Computed values

Q: What does DFT (r2SCAN) give for RuTeTi (F-43m) (+4.5% biaxial strain in the (111) plane, other dimensions held)?
A: The theoretical band gap is 0.88 eV.

Q: What does rev-vdW-DF2 give for alpha-germanium(II) sulfide?
A: The theoretical band gap is 1.08 eV.
Experiment gives it a band gap of 1.8 eV (orthorhombic).

Q: What does GW (G0W0 from PBE) give for BaO6PbSn2 (Amm2)?
A: The theoretical smallest direct gap is 2.389 eV.

Q: What does rev-vdW-DF2 give for C2PtSi2Sn (P3m1)?
A: The volume is 13.7 Å³/atom.